Calculated properties

| formula | symmetry | system | theory | result |
|---|---|---|---|---|
| ordered Hf$_{0.75}$Zr$_{0.25}$Se$_{2}$ | P-3m1, no. 164 | iodine incorporated on the selenium sublattice (site 3 of 4), site fraction 1/24 | PBE+D3(BJ) | cell length a 3.720 Å; lattice parameter c 24.49 Å; mean dopant–neighbour distance over the 3 closest atoms 2.961 Å; ΔV/V (per-atom volumes) 0.908 % |
| ordered Mg$_{0.5}$Zn$_{0.5}$Cl$_{2}$ | C2/m, no. 12 | biaxially strained by +1.6% in the (100) plane, i.e. {0001} in hexagonal notation | PBE+D3(BJ) | cell length a 11.80 Å; lattice constant b 3.647 Å; lattice parameter c 6.310 Å |
| ordered Sn$_{0.5}$Si$_{0.5}$C | P3m1, no. 156 | bismuth incorporated on the tin sublattice (site 3 of 3), 16.7% Bi-doped | DFT (PBE) | cell length a 3.349 Å; lattice parameter c 17.30 Å; mean dopant–neighbour distance over the 4 closest atoms 2.525 Å; ΔV/V (per-atom volumes) 4.733 % |
| In$_{4}$Sn$_{3}$Pb | I-42m, no. 121 | bismuth incorporated on the lead sublattice, site fraction 1/4 | DFT (PBEsol) | cell length a 8.261 Å; lattice parameter c 6.347 Å; mean dopant–neighbour distance over the 6 closest atoms 3.130 Å; ΔV/V (per-atom volumes) -0.188 % |
| aurostibite (gold diantimonide) | - | bismuth incorporated on the antimony sublattice, site fraction 1/16 | r2SCAN meta-GGA | cell length a 6.747 Å; mean dopant–neighbour distance over the 4 closest atoms 2.895 Å; ΔV/V (per-atom volumes) 0.718 % |
| ordered WS0.5Se0.5Te | No. 156 | As at the Te position (As_Te) (site 2 of 2), 1 in every 8 substituted | r2SCAN+rVV10 | cell length a 3.360 Å; lattice parameter c 13.57 Å; mean dopant–neighbour distance over the 3 closest atoms 2.548 Å; ΔV/V (per-atom volumes) -1.155 % |
| ZrTaB$_{2}$ | R-3m, no. 166 | chlorine incorporated on the boron sublattice, 12.5% Cl-doped | DFT (PBE) | cell length a 3.388 Å; lattice parameter c 16.63 Å; mean dopant–neighbour distance over the 6 closest atoms 2.511 Å; ΔV/V (per-atom volumes) 3.420 % |
| Heusler LaCu$_{2}$In | - | platinum incorporated on the copper sublattice, site fraction 1/16 | r2SCAN meta-GGA | cell length a 6.866 Å; mean dopant–neighbour distance over the 8 closest atoms 2.985 Å; ΔV/V (per-atom volumes) 0.565 % |
| ordered Sn$_{0.125}$Si$_{0.875}$ | Pm, no. 6 | -1% biaxial epitaxial strain on (001), i.e. {10-10} referred to the hexagonal parent cell | DFT (PBEsol) | cell length a 6.417 Å; lattice constant b 3.877 Å; lattice parameter c 6.843 Å |
| Ta$_{2}$Mo$_{2}$S$_{5}$Te$_{3}$ | Cm, no. 8 | bromine incorporated on the sulfur sublattice (site 3 of 5), site fraction 1/10 | PBE+D3(BJ) | cell length a 26.52 Å; lattice constant b 3.271 Å; lattice parameter c 5.814 Å; mean dopant–neighbour distance over the 3 closest atoms 2.644 Å; ΔV/V (per-atom volumes) 1.570 % |
| ordered RuGe$_{0.5}$Si$_{0.5}$ | - | (100) slab, thickness: approx. 10 Å | DFT (PBE) | cell length a 4.816 Å; lattice constant b 4.825 Å; mean nearest-neighbor separation 2.451 Å; vertical distance between the top and bottom atoms 8.150 Å |
| Ti$_{3}$CN$_{2}$ | P2$_{1}$/m, no. 11 | - | DFT-LDA | cell length a 5.156 Å; lattice constant b 2.973 Å; lattice parameter c 7.281 Å; β (conventional cell) 90.00 ° |
| BN | - | (110) film, about 8 Å thick | DFT (PBEsol) | cell length a 2.555 Å; lattice constant b 3.613 Å; mean nearest-neighbor separation 1.511 Å; vertical distance between the top and bottom atoms 6.359 Å |
| ordered In$_{0.5}$Al$_{0.5}$Sb | R3m, no. 160 | - | DFT (PBEsol) | cell length a 4.485 Å; lattice parameter c 21.96 Å; volumetric mass density 5.018 g cm⁻³; mean nearest-neighbor separation 2.706 Å; shortest interatomic distance d$_{min}$ 2.664 Å |
| TiSnF$_{8}$ | Cmmm, no. 65 | - | PBE+D3(BJ) | cell length a 5.681 Å; lattice constant b 8.120 Å; lattice parameter c 5.691 Å |
| Ga$_{4}$AlP$_{2}$As$_{3}$ | Cm, no. 8 | selenium incorporated on the arsenic sublattice (site 2 of 3), site fraction 1/9 | DFT-LDA | cell length a 6.841 Å; lattice constant b 3.939 Å; lattice parameter c 16.06 Å; mean dopant–neighbour distance over the 4 closest atoms 2.516 Å; ΔV/V (per-atom volumes) 1.092 % |